Relaxed structures from a DFT study of Zn on Si's site next to interstitial Na in Si (Fd-3m)

They can include metastable forms and reference structures, such as a clean host or a free molecule. Learned potentials proposed many of the starting structures, and made any amorphous part.

A periodic cell (NaSi215Zn, charge -1), relaxed in HSE06:
217
Lattice="16.3327 0 0 0 0 16.3327 0 -16.3327 0" pbc="T T T"
Si 11.57 -15.651 0.68
Si 0.68 -15.65 0.686
Si 6.141 -15.648 0.696
Si 3.406 -12.922 0.691
Si 8.85 -12.929 0.68
Si 14.29 -12.931 0.68
Si 0.681 -10.204 0.689
Si 6.126 -10.208 0.682
Si 11.568 -10.211 0.68
Si 3.403 -7.486 0.681
Si 8.847 -7.487 0.682
Si 14.287 -7.502 0.696
Si 0.68 -4.767 0.689
Si 6.125 -4.765 0.681
Si 11.561 -4.767 0.691
Si 3.406 -2.042 0.689
Si 8.843 -2.042 0.689
Si 14.289 -2.042 0.686
Si 4.764 -14.29 2.046
Si 10.209 -14.29 2.041
Si 15.651 -14.289 2.045
Si 2.042 -11.566 2.047
Si 7.487 -11.57 2.042
Si 12.929 -11.57 2.041
Si 15.653 -8.851 2.046
Si 4.764 -8.848 2.042
Si 10.209 -8.848 2.042
Si 2.044 -6.128 2.045
Si 7.487 -6.126 2.042
Si 12.929 -6.125 2.046
Si 4.767 -3.405 2.045
Si 10.205 -3.403 2.047
Si 15.651 -3.402 2.046
Si 2.041 -0.68 2.046
Si 7.49 -0.681 2.046
Si 12.928 -0.679 2.045
Si 3.403 -15.65 3.406
Si 14.291 -15.652 3.406
Si 8.841 -15.65 3.396
Si 0.681 -12.929 3.405
Si 6.125 -12.929 3.405
Si 11.569 -12.93 3.402
Si 3.405 -10.21 3.404
Si 8.848 -10.209 3.403
Si 14.289 -10.202 3.396
Si 0.681 -7.494 3.398
Si 6.126 -7.487 3.402
Si 11.568 -7.486 3.405
Si 3.403 -4.764 3.403
Si 8.849 -4.766 3.404
Si 14.289 -4.764 3.406
Si 0.679 -2.04 3.408
Si 6.133 -2.042 3.398
Si 11.568 -2.042 3.405
Si 15.649 -11.553 4.747
Si 10.192 -0.678 4.747
Si 2.035 -14.296 4.77
Si 7.485 -14.29 4.765
Si 12.928 -14.289 4.764
Si 4.762 -11.572 4.767
Si 10.209 -11.57 4.764
Si 2.042 -8.853 4.761
Si 7.487 -8.848 4.764
Si 12.929 -8.846 4.765
Si 4.765 -6.126 4.762
Si 10.211 -6.123 4.767
Si 15.654 -6.139 4.751
Si 2.044 -3.405 4.764
Si 7.492 -3.403 4.761
Si 12.934 -3.396 4.77
Si 4.778 -0.682 4.751
Si 15.651 -0.679 4.771
Si 0.676 -15.651 6.137
Si 6.124 -15.651 6.125
Si 11.545 -15.658 6.1
Si 3.4 -12.933 6.128
Si 8.847 -12.93 6.125
Si 14.297 -12.906 6.1
Si 0.681 -10.211 6.123
Si 6.125 -10.211 6.124
Si 11.569 -10.208 6.125
Si 3.406 -7.496 6.116
Si 8.85 -7.486 6.124
Si 14.29 -7.485 6.125
Si 0.672 -4.778 6.105
Si 6.135 -4.767 6.116
Si 11.572 -4.761 6.128
Si 3.417 -2.033 6.105
Si 8.849 -2.042 6.123
Si 14.29 -2.037 6.137
Si 4.758 -14.297 7.492
Si 10.209 -14.289 7.483
Si 15.625 -14.266 7.461
Si 2.035 -11.575 7.49
Si 7.485 -11.57 7.485
Si 12.928 -11.57 7.483
Si 4.764 -8.851 7.485
Si 15.651 -8.851 7.483
Si 10.209 -8.846 7.485
Si 2.037 -6.141 7.466
Si 7.49 -6.126 7.485
Si 12.936 -6.119 7.492
Si 4.78 -3.399 7.466
Si 10.214 -3.396 7.49
Si 15.674 -3.414 7.469
Si 2.052 -0.703 7.469
Si 7.49 -0.679 7.483
Si 12.905 -0.654 7.461
Si 3.385 -15.653 8.848
Si 8.851 -15.652 8.846
Si 14.214 -15.575 8.77
Si 0.676 -12.943 8.846
Si 6.124 -12.931 8.846
Si 3.403 -10.212 8.845
Si 8.841 -10.202 8.844
Si 14.291 -10.212 8.846
Si 0.68 -7.491 8.844
Si 6.141 -7.502 8.843
Si 11.57 -7.485 8.846
Si 3.473 -4.834 8.8
Si 8.85 -4.764 8.845
Si 14.292 -4.746 8.848
Si 0.685 -2.046 8.796
Si 6.13 -2.042 8.844
Si 11.581 -2.037 8.846
Si 11.545 -12.906 8.852
Si 2.119 -3.48 10.096
Zn 15.539 -0.567 10.095
Si 2.053 -14.274 10.23
Si 7.49 -14.289 10.206
Si 12.905 -14.266 10.181
Si 4.778 -11.557 10.209
Si 10.192 -11.553 10.205
Si 15.651 -11.576 10.207
Si 2.041 -8.852 10.207
Si 7.49 -8.851 10.208
Si 12.928 -8.851 10.206
Si 4.794 -6.155 10.212
Si 10.196 -6.139 10.209
Si 15.642 -6.131 10.198
Si 7.491 -3.402 10.207
Si 12.913 -3.413 10.23
Si 4.77 -0.671 10.198
Si 10.215 -0.679 10.207
Na 0.631 -1.992 11.519
Si 11.581 -15.651 11.564
Si 0.685 -15.602 11.574
Si 6.13 -15.65 11.569
Si 3.417 -12.911 11.56
Si 8.849 -12.929 11.569
Si 14.29 -12.942 11.564
Si 0.679 -10.213 11.567
Si 6.133 -10.204 11.569
Si 11.568 -10.211 11.569
Si 3.406 -7.495 11.569
Si 8.843 -7.494 11.569
Si 14.289 -7.491 11.569
Si 0.679 -4.794 11.567
Si 6.133 -4.767 11.569
Si 11.55 -4.778 11.56
Si 3.434 -2.04 11.567
Si 8.852 -2.04 11.567
Si 14.241 -2.046 11.573
Si 4.78 -14.272 12.926
Si 10.214 -14.296 12.923
Si 15.674 -14.274 12.941
Si 2.044 -11.569 12.932
Si 7.492 -11.567 12.93
Si 12.934 -11.575 12.923
Si 4.767 -8.85 12.932
Si 10.205 -8.853 12.93
Si 15.651 -8.852 12.929
Si 2.045 -6.134 12.933
Si 7.489 -6.128 12.932
Si 12.911 -6.141 12.926
Si 4.773 -3.406 12.933
Si 10.208 -3.405 12.932
Si 7.491 -0.68 12.929
Si 12.913 -0.703 12.941
Si 15.541 -3.48 13.007
Si 2.119 -0.569 13.007
Si 8.85 -15.65 14.291
Si 14.292 -15.653 14.273
Si 0.672 -12.911 14.306
Si 6.135 -12.922 14.294
Si 11.572 -12.933 14.288
Si 3.403 -10.209 14.291
Si 8.849 -10.21 14.293
Si 14.289 -10.212 14.291
Si 0.68 -7.494 14.294
Si 6.125 -7.486 14.292
Si 11.561 -7.496 14.294
Si 3.402 -4.764 14.291
Si 8.848 -4.764 14.291
Si 0.679 -2.04 14.322
Si 6.133 -2.042 14.294
Si 11.55 -2.033 14.305
Si 3.473 -15.605 14.361
Si 14.244 -4.834 14.361
Si 12.936 -14.297 15.646
Si 2.037 -14.272 15.668
Si 7.49 -14.29 15.653
Si 4.765 -11.568 15.653
Si 10.211 -11.572 15.65
Si 15.654 -11.557 15.666
Si 2.044 -8.85 15.655
Si 12.929 -8.851 15.653
Si 7.487 -8.848 15.653
Si 15.656 -6.155 15.682
Si 4.764 -6.125 15.652
Si 10.207 -6.126 15.653
Si 2.045 -3.406 15.661
Si 7.489 -3.405 15.655
Si 12.91 -3.399 15.668
Si 4.794 -0.685 15.683
Si 10.196 -0.682 15.666
Si 15.642 -0.671 15.658

A periodic cell (NaSi215Zn, net moment 1 μB), relaxed in HSE06:
217
Lattice="16.3327 0 0 0 0 16.3327 0 -16.3327 0" pbc="T T T"
Si 0.683 -15.65 0.677
Si 11.571 -15.651 0.673
Si 6.135 -15.648 0.688
Si 3.406 -12.927 0.683
Si 8.849 -12.929 0.677
Si 14.293 -12.93 0.675
Si 0.685 -10.203 0.685
Si 6.126 -10.207 0.681
Si 11.568 -10.211 0.678
Si 3.404 -7.484 0.681
Si 8.845 -7.487 0.682
Si 14.289 -7.498 0.685
Si 0.683 -4.765 0.679
Si 6.124 -4.765 0.682
Si 11.565 -4.766 0.681
Si 3.406 -2.041 0.68
Si 8.839 -2.042 0.685
Si 14.292 -2.041 0.676
Si 4.767 -14.288 2.042
Si 10.209 -14.29 2.034
Si 15.655 -14.288 2.036
Si 2.045 -11.567 2.042
Si 7.487 -11.569 2.04
Si 12.931 -11.567 2.032
Si 15.652 -8.851 2.037
Si 4.764 -8.846 2.042
Si 10.207 -8.849 2.04
Si 2.043 -6.123 2.041
Si 7.484 -6.125 2.042
Si 12.926 -6.131 2.037
Si 4.766 -3.401 2.039
Si 10.201 -3.406 2.039
Si 15.652 -3.403 2.036
Si 2.046 -0.677 2.037
Si 7.48 -0.68 2.041
Si 12.93 -0.68 2.035
Si 3.403 -15.648 3.4
Si 8.832 -15.646 3.384
Si 14.289 -15.647 3.393
Si 0.681 -12.926 3.399
Si 6.124 -12.926 3.403
Si 11.565 -12.92 3.389
Si 3.404 -10.207 3.404
Si 8.845 -10.207 3.401
Si 14.289 -10.203 3.391
Si 0.686 -7.5 3.389
Si 6.124 -7.485 3.403
Si 11.566 -7.487 3.402
Si 3.412 -4.764 3.395
Si 8.842 -4.764 3.404
Si 14.289 -4.768 3.39
Si 0.681 -2.039 3.392
Si 6.123 -2.041 3.401
Si 11.562 -2.041 3.39
Si 12.933 -14.27 4.744
Si 15.652 -11.552 4.745
Si 15.641 -6.154 4.734
Si 2.056 -3.392 4.747
Si 12.919 -3.412 4.746
Si 10.175 -0.685 4.73
Si 15.659 -0.67 4.75
Si 2.042 -14.288 4.761
Si 7.484 -14.288 4.761
Si 4.763 -11.568 4.765
Si 10.207 -11.567 4.76
Si 12.926 -8.852 4.757
Si 2.043 -8.848 4.765
Si 7.484 -8.846 4.763
Si 4.764 -6.123 4.765
Si 10.203 -6.126 4.762
Si 7.479 -3.403 4.764
Si 4.768 -0.673 4.758
Si 11.494 -15.602 6.047
Si 0.67 -15.636 6.122
Si 6.126 -15.648 6.124
Si 3.402 -12.929 6.126
Si 8.838 -12.92 6.121
Si 14.293 -12.9 6.1
Si 0.683 -10.209 6.123
Si 6.124 -10.207 6.124
Si 11.565 -10.207 6.122
Si 3.412 -7.493 6.124
Si 8.842 -7.484 6.125
Si 14.289 -7.498 6.12
Si 0.736 -4.836 6.052
Si 6.119 -4.761 6.127
Si 11.565 -4.766 6.122
Si 3.41 -2.034 6.121
Si 8.838 -2.04 6.121
Si 14.279 -2.036 6.079
Si 15.715 -3.499 7.389
Si 12.84 -0.582 7.396
Si 4.767 -14.287 7.487
Si 10.192 -14.272 7.488
Si 15.638 -14.252 7.458
Si 2.041 -11.57 7.489
Si 7.482 -11.564 7.485
Si 12.927 -11.565 7.482
Si 15.652 -8.853 7.485
Si 4.766 -8.85 7.487
Si 10.201 -8.85 7.482
Si 2.056 -6.141 7.497
Si 7.479 -6.125 7.486
Si 12.919 -6.143 7.476
Si 4.76 -3.396 7.493
Si 10.196 -3.409 7.48
Si 7.483 -0.678 7.486
Si 2.054 -0.648 7.478
Si 8.842 -15.649 8.847
Si 14.282 -15.594 8.788
Si 6.127 -12.925 8.848
Si 11.561 -12.916 8.849
Si 3.406 -10.208 8.847
Si 8.839 -10.204 8.846
Si 14.292 -10.212 8.848
Si 0.681 -7.496 8.849
Si 6.123 -7.487 8.847
Si 11.562 -7.498 8.848
Si 8.838 -4.767 8.848
Si 0.785 -2.116 8.772
Si 11.534 -2.042 8.846
Si 3.41 -15.634 8.861
Si 0.685 -12.933 8.85
Si 3.41 -4.767 8.854
Si 14.279 -4.81 8.852
Si 6.125 -2.037 8.851
Na 14.352 -1.984 8.904
Si 7.485 -14.287 10.209
Si 12.928 -14.28 10.189
Si 2.083 -14.245 10.229
Si 10.199 -11.561 10.206
Si 15.656 -11.572 10.208
Si 4.785 -11.548 10.21
Si 2.046 -8.851 10.211
Si 12.929 -8.853 10.208
Si 7.48 -8.848 10.208
Si 10.175 -6.158 10.203
Si 4.768 -6.13 10.215
Si 15.658 -6.139 10.218
Si 2.053 -3.41 10.24
Si 7.483 -3.403 10.21
Si 4.766 -0.676 10.212
Si 10.2 -0.672 10.216
Si 12.84 -3.492 10.306
Zn 15.654 -0.475 10.414
Si 11.59 -15.659 11.563
Si 0.811 -15.575 11.646
Si 6.127 -15.648 11.573
Si 3.438 -12.896 11.57
Si 8.852 -12.932 11.569
Si 14.305 -12.945 11.566
Si 0.683 -10.211 11.571
Si 6.135 -10.2 11.573
Si 11.571 -10.215 11.57
Si 3.403 -7.488 11.573
Si 8.832 -7.504 11.575
Si 14.289 -7.496 11.574
Si 0.669 -4.766 11.586
Si 6.126 -4.764 11.574
Si 11.494 -4.841 11.619
Si 14.281 -2.1 11.627
Si 3.41 -2.027 11.587
Si 8.842 -2.042 11.572
Si 4.768 -14.286 12.935
Si 10.219 -14.299 12.922
Si 15.686 -14.274 12.947
Si 2.048 -11.565 12.934
Si 7.491 -11.571 12.931
Si 12.94 -11.58 12.924
Si 10.209 -8.855 12.931
Si 15.655 -8.852 12.933
Si 4.767 -8.847 12.933
Si 2.042 -6.127 12.933
Si 7.484 -6.128 12.933
Si 4.767 -3.402 12.934
Si 10.192 -3.4 12.949
Si 7.485 -0.679 12.934
Si 12.928 -0.7 12.941
Si 12.933 -6.145 12.951
Si 15.638 -3.43 12.97
Si 2.083 -0.66 12.976
Si 3.438 -15.651 14.325
Si 8.852 -15.652 14.289
Si 14.305 -15.655 14.276
Si 0.684 -12.91 14.311
Si 6.13 -12.928 14.293
Si 11.575 -12.935 14.286
Si 3.406 -10.205 14.294
Si 8.849 -10.211 14.293
Si 14.293 -10.214 14.291
Si 0.681 -7.489 14.295
Si 6.124 -7.486 14.295
Si 11.565 -7.5 14.301
Si 3.402 -4.762 14.293
Si 8.838 -4.768 14.301
Si 14.293 -4.788 14.321
Si 0.685 -2.038 14.289
Si 6.127 -2.04 14.296
Si 11.561 -2.039 14.306
Si 12.94 -14.297 15.642
Si 10.212 -11.573 15.648
Si 15.656 -0.68 15.65
Si 2.048 -14.287 15.656
Si 7.491 -14.29 15.651
Si 4.767 -11.568 15.653
Si 15.656 -11.557 15.664
Si 12.931 -8.856 15.654
Si 2.045 -8.846 15.654
Si 7.487 -8.848 15.652
Si 4.763 -6.124 15.653
Si 10.207 -6.128 15.654
Si 15.652 -6.143 15.67
Si 2.041 -3.399 15.651
Si 7.482 -3.404 15.657
Si 12.927 -3.407 15.656
Si 4.785 -0.678 15.673
Si 10.199 -0.682 15.661

A periodic cell (NaSi215Zn, charge -1), relaxed in HSE06:
217
Lattice="16.3327 0 0 0 0 16.3327 0 -16.3327 0" pbc="T T T"
Si 0.682 -15.652 0.676
Si 11.569 -15.65 0.677
Si 6.132 -15.65 0.686
Si 3.403 -12.931 0.681
Si 8.847 -12.929 0.678
Si 14.291 -12.929 0.678
Si 0.684 -10.202 0.687
Si 6.124 -10.209 0.679
Si 11.568 -10.21 0.678
Si 3.404 -7.486 0.677
Si 8.846 -7.487 0.68
Si 14.292 -7.495 0.685
Si 0.683 -4.764 0.676
Si 6.124 -4.766 0.678
Si 11.569 -4.764 0.679
Si 3.405 -2.042 0.677
Si 8.839 -2.042 0.685
Si 14.293 -2.04 0.675
Si 4.763 -14.291 2.042
Si 10.208 -14.29 2.037
Si 15.654 -14.289 2.038
Si 2.043 -11.57 2.042
Si 7.486 -11.57 2.041
Si 12.93 -11.567 2.035
Si 15.652 -8.851 2.037
Si 4.764 -8.848 2.04
Si 10.208 -8.848 2.04
Si 2.044 -6.125 2.037
Si 7.486 -6.126 2.04
Si 12.929 -6.129 2.038
Si 4.767 -3.403 2.035
Si 10.205 -3.405 2.038
Si 15.654 -3.403 2.036
Si 2.044 -0.679 2.038
Si 7.482 -0.681 2.038
Si 12.931 -0.68 2.037
Si 3.403 -15.652 3.403
Si 14.292 -15.65 3.397
Si 8.832 -15.648 3.387
Si 0.682 -12.931 3.403
Si 6.123 -12.93 3.402
Si 11.567 -12.922 3.392
Si 3.404 -10.211 3.402
Si 8.846 -10.208 3.401
Si 14.292 -10.204 3.394
Si 0.686 -7.502 3.386
Si 6.126 -7.487 3.401
Si 11.569 -7.487 3.402
Si 3.412 -4.767 3.392
Si 8.847 -4.765 3.402
Si 14.292 -4.767 3.393
Si 0.684 -2.042 3.397
Si 6.129 -2.042 3.394
Si 11.567 -2.042 3.394
Si 12.935 -14.272 4.747
Si 15.651 -11.557 4.75
Si 15.648 -6.156 4.733
Si 2.062 -3.399 4.747
Si 4.776 -0.682 4.75
Si 10.178 -0.685 4.733
Si 2.036 -14.298 4.769
Si 7.483 -14.29 4.763
Si 4.761 -11.572 4.765
Si 10.207 -11.568 4.762
Si 2.043 -8.851 4.763
Si 12.928 -8.851 4.76
Si 7.486 -8.848 4.763
Si 4.766 -6.126 4.762
Si 10.208 -6.126 4.763
Si 7.483 -3.405 4.76
Si 12.928 -3.406 4.754
Si 15.663 -0.671 4.757
Si 0.681 -15.653 6.142
Si 6.122 -15.651 6.124
Si 11.499 -15.605 6.054
Si 3.4 -12.933 6.127
Si 8.837 -12.922 6.122
Si 14.3 -12.911 6.11
Si 0.683 -10.212 6.124
Si 6.124 -10.21 6.123
Si 11.569 -10.209 6.124
Si 3.412 -7.496 6.122
Si 8.847 -7.486 6.124
Si 14.292 -7.495 6.121
Si 0.728 -4.834 6.054
Si 6.124 -4.765 6.124
Si 11.57 -4.764 6.125
Si 3.422 -2.033 6.11
Si 8.839 -2.042 6.121
Si 14.294 -2.04 6.094
Si 15.765 -3.479 7.409
Si 12.854 -0.57 7.408
Si 4.759 -14.296 7.492
Si 10.192 -14.271 7.49
Si 15.631 -14.274 7.474
Si 2.038 -11.575 7.492
Si 7.48 -11.566 7.486
Si 12.929 -11.57 7.484
Si 4.767 -8.853 7.485
Si 10.205 -8.85 7.483
Si 15.654 -8.852 7.486
Si 2.062 -6.141 7.49
Si 7.483 -6.128 7.484
Si 12.928 -6.135 7.482
Si 4.764 -3.405 7.483
Si 10.199 -3.406 7.482
Si 2.059 -0.703 7.475
Si 7.482 -0.68 7.486
Si 8.842 -15.65 8.847
Si 14.287 -15.602 8.841
Si 6.123 -12.929 8.846
Si 3.405 -10.211 8.846
Si 8.839 -10.203 8.846
Si 14.293 -10.213 8.848
Si 0.684 -7.491 8.847
Si 6.129 -7.494 8.846
Si 11.567 -7.494 8.847
Si 8.839 -4.767 8.847
Si 14.294 -4.794 8.848
Si 0.731 -2.045 8.843
Si 6.12 -2.04 8.848
Si 11.539 -2.04 8.848
Si 3.391 -15.651 8.851
Si 0.682 -12.942 8.851
Si 11.555 -12.911 8.856
Si 3.422 -4.778 8.855
Na 14.341 -1.992 8.897
Si 2.067 -14.266 10.234
Si 7.483 -14.289 10.209
Si 12.92 -14.274 10.185
Si 4.78 -11.553 10.211
Si 10.194 -11.557 10.207
Si 15.654 -11.576 10.209
Si 2.044 -8.851 10.209
Si 7.482 -8.851 10.207
Si 12.931 -8.852 10.209
Si 10.178 -6.155 10.204
Si 4.776 -6.139 10.206
Si 15.663 -6.131 10.217
Si 2.059 -3.413 10.186
Si 7.482 -3.402 10.209
Si 4.757 -0.679 10.209
Si 10.202 -0.671 10.218
Si 12.853 -3.481 10.318
Zn 15.764 -0.567 10.322
Si 6.121 -15.652 11.569
Si 11.588 -15.654 11.567
Si 0.759 -15.575 11.646
Si 3.427 -12.906 11.563
Si 8.849 -12.931 11.57
Si 14.297 -12.943 11.57
Si 0.682 -10.212 11.569
Si 6.132 -10.202 11.571
Si 11.569 -10.212 11.571
Si 3.403 -7.486 11.57
Si 8.831 -7.502 11.573
Si 14.292 -7.491 11.571
Si 6.122 -4.764 11.571
Si 11.499 -4.834 11.616
Si 0.681 -4.746 11.568
Si 3.391 -2.037 11.57
Si 8.842 -2.041 11.571
Si 14.286 -2.048 11.619
Si 4.763 -14.289 12.932
Si 10.215 -14.298 12.923
Si 2.044 -11.57 12.933
Si 7.487 -11.571 12.931
Si 12.937 -11.575 12.925
Si 10.208 -8.851 12.931
Si 15.654 -8.851 12.932
Si 4.763 -8.847 12.931
Si 2.036 -6.119 12.924
Si 7.482 -6.126 12.931
Si 12.935 -6.141 12.949
Si 4.758 -3.396 12.925
Si 10.192 -3.398 12.95
Si 15.631 -3.414 12.947
Si 7.483 -0.679 12.932
Si 12.92 -0.703 12.947
Si 15.68 -14.266 12.955
Si 2.067 -0.654 12.955
Si 3.428 -15.658 14.315
Si 8.849 -15.651 14.29
Si 14.297 -15.652 14.278
Si 0.675 -12.905 14.316
Si 6.126 -12.931 14.291
Si 11.573 -12.933 14.288
Si 3.403 -10.208 14.291
Si 8.847 -10.211 14.292
Si 14.291 -10.211 14.292
Si 0.682 -7.485 14.29
Si 6.123 -7.486 14.292
Si 11.567 -7.496 14.299
Si 3.4 -4.761 14.288
Si 8.837 -4.766 14.299
Si 14.3 -4.778 14.31
Si 0.682 -2.037 14.278
Si 6.123 -2.042 14.292
Si 11.555 -2.033 14.311
Si 12.937 -14.296 15.645
Si 10.21 -11.572 15.649
Si 4.761 -6.123 15.649
Si 2.038 -3.396 15.645
Si 15.654 -0.679 15.645
Si 2.045 -14.289 15.651
Si 7.487 -14.29 15.651
Si 4.763 -11.57 15.651
Si 15.655 -11.552 15.669
Si 12.93 -8.853 15.654
Si 2.043 -8.846 15.651
Si 7.486 -8.848 15.651
Si 10.207 -6.126 15.653
Si 15.651 -6.139 15.664
Si 7.48 -3.403 15.655
Si 12.929 -3.404 15.651
Si 4.781 -0.678 15.668
Si 10.194 -0.682 15.665
